Calculated properties

Q: What does r2SCAN on HSE06 geometries give for Hg on Mg's site in MgO (Fm-3m) (charge -1, spin 1/2, about Oh symmetry, nucleus: Mg with 6 O at 2.10 to 2.11 Å, 5.15 Å from the atom with the most spin, mean of 24 alike)?
A: The magnesium-25 quadrupole coupling constant eQV_zz/h is 0.45 MHz and the integrated spin magnetization in the atom's Voronoi volume is 0.001 electrons.

Task: estimate the PBEsol result for the band of the O-H stretch of hydrogen-bonded OH bonded to Si (2 modes per cell) at the reacting site after the step Hf-O-H* + SiH(NMe2)3 → Hf-O-SiH(NMe2)2* + HNMe2 (earlier: HfCl4 binds at O-H and loses Cl as HCl, then H2O replaces the grafted group's Cl with OH, releasing HCl (three times)) on α-cristobalite SiO2(101) with 4.9 single silanols per nm² (1.6 nm² cell) (remark: not checked against measurements; the product may have lower forms).
Answer: out-of-plane IR intensity per cell 810 km/mol

Task: estimate the harmonic transition-state theory on RPBE//rev-vdW-DF2 result for the reaction Ni(CH3C(O)CHC(CH2)O)* → Ni* + CH3C(O)CHC(CH2)O* on Ni/Si-terminated NiSi(010) (axes b < a < c).
Answer: decadic logarithm of the forward rate coefficient in s⁻¹ at 200 °C 12.9, decadic logarithm of the forward rate coefficient in s⁻¹ at 300 °C 13.1, decadic logarithm of the forward rate coefficient in s⁻¹ at 400 °C 13.1 and 300 °C reverse rate constant per site at unit coverages, log10(k/s⁻¹) 6.6

Task: estimate the PBE0-D3(BJ)/SMD//B3LYP-D4 result for the aqueous cleavage of the Si-Si bond of SiH(SiH3)2-SiH3 (a cluster model of silicon) by HF (no further explicit waters, etchant at 1 mol/L, direct path with no adduct) (remark: this method missed its lab check; the change with temperature is unreliable).
Answer: log₁₀(k<sub>TST</sub>/s⁻¹) per bond (80 °C, [etchant] = 1 M) -16.1

Q: What does r2SCAN give for the 12 non-hydroxyl O atoms (those within 4 Å of the defect) at interstitial H (charge -1; as a hydroxyl; nearest metals Zn at 2.4 Å, Ga at 2.4 Å, Ga at 2.6 Å, Ga at 2.8 Å and Zn at 3.1 Å) in amorphous phase of In-Ga-Zn-O with 1:3:6 cation stoichiometry (remark: not checked against measurements; a learned potential made the glass; metals trap two of the electrons, and in HSE06 such forms are almost never as stable as charge +1; without the cell's charged background, about 0.2 eV higher per unit of positive charge)?
A: The mean initial-state O 1s core-level shift (CLS) in binding energy vs. the same atoms without the defect is -0.12 eV.

Q: What does r2SCAN+rVV10 give for the short-circuited Mo(110)/Pca2_1-Hf<sub>0.5</sub>Zr<sub>0.5</sub>O<sub>2</sub>(001)/Mo(110) heterostructure (8 cation planes thick, ordered alloy, bcc Mo strained to fit the film, abrupt single-domain model, polarization counted from cubic fluorite, with 1 O added for each outermost cation at its top interface, polarized away from the top interface) (remark: not checked against measurements)?
A: The electric field in the film perpendicular to the interfaces (positive in the polarisation direction) is -2.4 MV/cm.

Task: estimate the LAK on r2SCAN geometries result for a Ga atom (bonded to 5 O; 3.95 Å from the defect) at interstitial H (charge -1; as a hydroxyl; nearest metals Ga at 2.4 Å, Zn at 2.5 Å, In at 2.6 Å, Zn at 2.8 Å and Zn at 2.8 Å) in amorphous phase of In-Ga-Zn-O with 1:3:2 cation stoichiometry (remark: such values missed their lab check; a learned potential made the glass; metals trap two of the electrons, and in HSE06 such forms are almost never as stable as charge +1).
Answer: C_Q(⁷¹Ga) -15.5 MHz

Task: estimate the r2SCAN result for the recoil ejection of Al2Cl5 from the surface of hydroxylated α-Al2O3(0001), with 15.3 bridging OH per nm², then modified (OH replaced by Cl: 15.3 per nm²) (Al<sub>2</sub>Cl<sub>5</sub> with 2 Al-Cl bonds to the surface given a translational kick straight out along the normal, its Al starting 1.71 Å under the highest atom, in a 1.37 nm² cell at 0 K) (remark: not checked against measurements).
Answer: frozen-fragment dissociation energy for loss of neutral Al<sub>2</sub>Cl<sub>5</sub> 4.88 eV

Task: estimate the CCSD(T)//ωB97X-D3(BJ) result for the gas-phase dissociation Sn(NMe2)2 → Sn(NMe2) + NMe2 (remark: not checked against measurements).
Answer: bond strength (BDE, 0 K) 2.62 eV

Task: estimate the RPBE ΔSCF on r2SCAN+rVV10 geometries result for an N atom (bonded to 2 C and Hf, and to Ir of the surface; one of 2 alike) of intact adsorbed HfCp(NMe2)3 on Ir(111) (clean surface) (surface coverage 0.98 nm⁻²) (remark: its lab check passed, but had no case like this; partly dissociated, with a bond stretched by over 18%).
Answer: N 1s binding energy (referenced to the Fermi level, calibrated to one measured line) 398.26 eV

Task: estimate the r2SCAN+rVV10 result for the reaction 1/2 I2(g) → I(surface) on Rh(111) surface carrying 8.0 adsorbed iodine atoms per nm², with no termination before adsorption (surface unit cell of 0.75 nm²) (remark: this method missed its lab check; r2SCAN+rVV10's magnetism here may be an artefact).
Answer: mean ΔE<sub>rxn</sub> from zero up to this coverage -1.64 eV and mean energy of reaction for raising the coverage from 5.4 per nm² to this value -0.02 eV

Q: What does r2SCAN+rVV10 give for layered hexagonal BeO alloyed with Zn (33.3% of the cation sublattice), flat layers imposed (unstressed, disorder represented by a single Be<sub>32</sub>Zn<sub>16</sub>O<sub>48</sub> quasirandom cell) (remark: not checked against measurements)?
A: The energy relative to the wurtzite phase is 259.7 meV per formula unit.

Q: What does DLPNO-CCSD(T)/CBS//B3LYP-D4 plus ωB97M-V/SMD solvation give for HF attack on a SiF<sub>3</sub>-NHBH<sub>2</sub> cluster representing SiBN with Si–N bond rupture in aqueous medium (1 M etchant, 3 more waters treated explicitly, associative channel) (remark: this method missed its lab check; the change with temperature is unreliable; ωB97M-V's Si-N barriers are far below those from measured etch rates)?
A: The log₁₀(k<sub>TST</sub>/s⁻¹) per bond (80 °C, [etchant] = 1 M) is 4.2.

Task: estimate the r2SCAN+rVV10 on rescaled r2SCAN geometries result for He<sub>i</sub> diffusion in Ta (#136) (remark: not checked against measurements).
Answer: migration barrier for 3D diffusion without ZPE correction 0.52 eV and E<sub>m</sub> for 3D diffusion (incl. r2SCAN ZPE) 0.53 eV

Task: estimate the DD-r2SCAN result for As at a substitutional site next to C at a substitutional site in Ge (M<sub>tot</sub> = 0 μ_B at q = +1, M<sub>tot</sub> = 1 μ_B at q = 0) (remark: a lower electronic state was found; the pair isn't bound at some charges; one vibration describes it poorly; such barriers missed their lab check, and real ones can be far lower).
Answer: classical hole-capture energy barrier from the crossing of the configuration-coordinate curves, initial charge 0 0.10 eV

Task: estimate the r2SCAN result for an O vacancy near the interfaces of HfO<sub>2</sub> over SiO<sub>2</sub> on Si(110) (0.3 Å into amorphous SiO<sub>2</sub> from interface 2, the first SiO<sub>2</sub>/HfO<sub>2</sub> interface, site bonded to 1 Hf + 1 Si) (remark: one site in one model; one charge is only metastable; includes a wider rearrangement of the stack; not converged with the cell's size; the same calculation in HSE06 missed its lab check).
Answer: E(+2/+1) − E<sub>V</sub>, with E<sub>V</sub> of Si 1.72 eV and E(+2/0) − E<sub>V</sub>, with E<sub>V</sub> of Si 0.91 eV

Task: estimate the TASK result for V_In defect in the interface region of Al<sub>2</sub>O<sub>3</sub> on In<sub>0.5</sub>Ga<sub>0.5</sub>As(110) (In<sub>0.5</sub>Ga<sub>0.5</sub>As side of interface 2, 7.0 Å in, lower In<sub>0.5</sub>Ga<sub>0.5</sub>As (110) face against Al<sub>2</sub>O<sub>3</sub>, 4 As first neighbours) (remark: one site in one model; shallow levels aren't counted; the defect moves or rebonds away from this site).
Answer: q(E<sub>F</sub> = E<sub>VBM</sub>), In<sub>0.5</sub>Ga<sub>0.5</sub>As 1 e and stable charge state at the CBM of In<sub>0.5</sub>Ga<sub>0.5</sub>As -3 e

Task: estimate the LAK on r2SCAN geometries result for an O atom (bonded to 2 In and 2 Zn at 2.02 to 2.12 Å) in amorphous InGaZnO<sub>4</sub> generated with a cooling rate of 3 K/ps (undefected host, quenched structure no. 6) (remark: such values missed their lab check; a learned potential made the glass).
Answer: ¹⁷O quadrupole coupling constant (C_Q) 2.70 MHz

Task: estimate the PBEsol (partly with r2SCAN force constants) + T-matrix result for O-site C in bixbyite In<sub>2</sub>O<sub>3</sub> (net charge +4, off-centre C in the optimised geometry, akin to an interstitial with an adjacent vacancy) (remark: not checked against measurements; the defect's scattering is probably a little low; a charged defect's resonance can depend on the cell's size; the change in the bonds probably reaches beyond the atoms calculated; rough, as an atom is too loosely held to be harmonic).
Answer: lowest resonance frequency of phonon scattering from scattering phase shifts, sharp and broad resonances alike 2.1 THz

Task: estimate the r2SCAN on r2SCAN+rVV10 geometries result for a C atom (bonded to 2 H, C and Zn; C-C 1.52 Å, C-Zn 1.95 Å) of intact adsorbed ZnEt2 on Ru(0001) surface with a 1/4 ML p(2×2) oxygen adlayer in hcp hollow sites (surface coverage 0.57 nm⁻²) (remark: at best metastable, as a reacted form is lower).
Answer: Bader charge on C in the ground state -0.30 e, Bader charge of C with the core hole (hole charge included) -1.14 e and increase in the adsorbate's Bader electron population with the core hole (an overestimate of the charge transfer) 0.38

Task: estimate the RPBE on rescaled PBEsol geometries result for the B step (close-packed, with a triangular microfacet) on the (111) surface of Pt (Fm-3m) (unreconstructed, one layer high, from the vicinal (553) surface with terraces 10.4 Å wide) (remark: the same calculation in r2SCAN+rVV10 missed its lab check).
Answer: formation energy per step-edge period 203 meV and step line energy 72.0 meV/Å

Task: estimate the r2SCAN result for interfacial Ag in the Mo(110)/Ta-TaN(0001) coincidence interface (Ta-terminated TaN, WC structure type) (area per solute 1.05 nm², supercell with 15:14 surface cells, rotation angle 0.4°, in-plane strains in TaN of 1.4% and -0.7%) (remark: this method missed its lab check; an idealized interface, with no sites tried inside the TaN; the host has moments that may be an artifact).
Answer: Δ(2γ_int) per solute atom in the Rice-Wang model, solute on the TaN fracture surface (negative = embrittling) -1.83 eV and W<sub>sep</sub>(segregated) − W<sub>sep</sub>(clean) per unit area, solute on the TaN fracture surface -0.28 J/m²

Task: estimate the ωB97M-V//ωB97X-D3(BJ) result for the reactant complex of the gas-phase abstraction Ga(C2H5)3 + Cl → Ga(CH3CH)(C2H5)2 + HCl (doublet) (remark: not checked against measurements).
Answer: relative enthalpy at 298 K (vs. separated reactants) -206.7 kJ/mol

Q: What does r2SCAN + T-matrix and Boltzmann transport give for an interstitial Cl atom in zinc-blende BP (#216) (1×10²⁰ cm⁻³ of defects in the +1 charge state, neglecting phonon-carrier scattering) (remark: this method missed its lab check on dopants that give free carriers)?
A: The 300 K lattice thermal conductivity with phonon MFPs boundary-limited to 20 nm is 26.7 W m⁻¹ K⁻¹, the 300 K lattice thermal conductivity with phonon MFPs boundary-limited to 100 nm is 59.6 W m⁻¹ K⁻¹ and the 300 K lattice thermal conductivity with phonon MFPs boundary-limited to 1000 nm is 108 W m⁻¹ K⁻¹.